DFT results

amorphous mixed oxide of indium, gallium and zinc in the atomic proportions 2:3:1, O atom (bonded to 2 In and 1 Ga; 3.47 Å from the defect) at interstitial H (charge +1; as a hydroxyl; nearest metals Ga at 2.4 Å, In at 2.5 Å, Ga at 2.5 Å, Ga at 2.8 Å and Ga at 3.0 Å) | r2SCAN (remark: not checked against measurements; a learned potential made the glass; includes a lasting rearrangement of the glass; without the cell's charged background, about 0.2 eV higher per unit of positive charge; with the core hole its sign may differ) | O 1s binding energy shift without final-state effects, relative to the O average in the defect-free film: -0.33 eV | O 1s BE shift (initial state only, same atom, defective minus pristine): -0.19 eV
gallium zinc oxide (amorphous, 5 Ga per 1 Zn), O atom (bonded to 2 Ga and 1 Zn; 3.12 Å from the defect) at interstitial H (charge -1; as a hydroxyl; nearest metals Ga at 2.4 Å, Ga at 2.5 Å, Ga at 2.6 Å, Ga at 2.6 Å and Ga at 2.9 Å) | r2SCAN (remark: not checked against measurements; a learned potential made the glass; metals trap two of the electrons; includes a lasting rearrangement of the glass; without the cell's charged background, about 0.2 eV higher per unit of positive charge; with the core hole its sign may differ) | O 1s binding energy shift without final-state effects, relative to the O average in the defect-free film: 0.23 eV | O 1s BE shift (initial state only, same atom, defective minus pristine): -0.04 eV
amorphous mixed oxide of indium, gallium and zinc in the atomic proportions 2:1:2, O atom (neighbours Ga at 1.84 Å (which has 4 O), Zn at 1.99 Å (3 O), In at 2.14 Å (5 O); 2.62 Å from the defect) at an O vacancy with one H 2.3 Å away (charge -1; as H on metal; the missing O was bonded to 2 In and 1 Zn; the metals nearest to the vacant site are In at 1.6 Å, In at 1.8 Å, Zn at 2.3 Å, Zn at 2.8 Å and Zn at 3.3 Å) | r2SCAN (remark: not checked against measurements; a learned potential made the glass; metals trap two of the electrons, and in HSE06 such forms are almost never as stable as charge +1; without the cell's charged background, about 0.2 eV higher per unit of positive charge; with the core hole its sign may differ) | O 1s binding energy shift without final-state effects, relative to the O average in the defect-free film: -0.15 eV | O 1s BE shift (initial state only, same atom, defective minus pristine): -0.54 eV
indium gallium oxide (amorphous, 3 In per 1 Ga), O atom (bonded to 3 In; 3.87 Å from the defect) at an O vacancy (charge +2; the missing O was bonded to 3 In and 1 Ga; nearest metals In at 2.0 Å, In at 2.0 Å, Ga at 2.2 Å, In at 2.6 Å and Ga at 3.7 Å) | r2SCAN (remark: not checked against measurements; a learned potential made the glass; without the cell's charged background, about 0.2 eV higher per unit of positive charge; with the core hole its sign may differ) | O 1s binding energy shift without final-state effects, relative to the O average in the defect-free film: -0.60 eV | O 1s BE shift (initial state only, same atom, defective minus pristine): -0.10 eV
amorphous InGaZnO4 of low density (5.24 g/cm³), O atom (bonded to 2 In and 1 Ga; 2.89 Å from the defect) at an O vacancy (charge +2; the missing O was bonded to 1 In and 2 Ga; nearest metals Ga at 2.0 Å, In at 2.6 Å, Zn at 2.8 Å, Ga at 2.8 Å and Ga at 3.2 Å) | r2SCAN (remark: not checked against measurements; a learned potential made the glass; includes a lasting rearrangement of the glass; without the cell's charged background, about 0.2 eV higher per unit of positive charge; with the core hole its sign may differ) | O 1s binding energy shift without final-state effects, relative to the O average in the defect-free film: -0.32 eV | O 1s BE shift (initial state only, same atom, defective minus pristine): -0.19 eV
indium gallium oxide (amorphous, 2 In per 1 Ga), O atom (bonded to 2 In and 1 Ga; 2.99 Å from the defect) at an O vacancy holding one H (charge +1; as H on metal; the missing O was bonded to 2 In and 1 Ga; nearest metals In at 1.9 Å, Ga at 2.0 Å, In at 2.5 Å, In at 3.4 Å and In at 3.4 Å) | r2SCAN (remark: not checked against measurements; a learned potential made the glass; without the cell's charged background, about 0.2 eV higher per unit of positive charge; with the core hole its sign may differ) | O 1s binding energy shift without final-state effects, relative to the O average in the defect-free film: 0.49 eV | O 1s BE shift (initial state only, same atom, defective minus pristine): 0.05 eV
indium zinc oxide (amorphous, 1 In per 2 Zn), O atom (of a hydroxyl; neighbours Zn at 1.98 Å (which has 4 O), Zn at 2.07 Å (4 O), Zn at 2.08 Å (4 O); H at 1.003 Å; 1.0 Å from the defect) at interstitial H (charge -1; as a hydroxyl; nearest metals Zn at 2.2 Å, Zn at 2.4 Å, Zn at 2.5 Å, Zn at 2.5 Å and Zn at 2.6 Å) | r2SCAN (remark: not checked against measurements; a learned potential made the glass; it may ionize in a larger cell; metals trap two of the electrons, and in HSE06 such forms are almost never as stable as charge +1; includes a lasting rearrangement of the glass; without the cell's charged background, about 0.2 eV higher per unit of positive charge; with the core hole its sign may differ) | O 1s binding energy shift without final-state effects, relative to the O average in the defect-free film: 0.97 eV | O 1s BE shift (initial state only, same atom, defective minus pristine): 0.85 eV
amorphous mixed oxide of indium, gallium and zinc in the atomic proportions 10:1:1, O atom (bonded to 3 In and 1 Zn; 3.07 Å from the defect) at an O vacancy holding one H (charge +1; as H on metal; the missing O was bonded to 1 In, 1 Ga and 1 Zn; nearest metals Ga at 1.8 Å, Zn at 2.0 Å, In at 2.2 Å, In at 3.3 Å and In at 3.7 Å) | r2SCAN (remark: not checked against measurements; a learned potential made the glass; the structure isn't a minimum in HSE06; without the cell's charged background, about 0.2 eV higher per unit of positive charge; with the core hole its sign may differ) | O 1s binding energy shift without final-state effects, relative to the O average in the defect-free film: 0.36 eV | O 1s BE shift (initial state only, same atom, defective minus pristine): 0.02 eV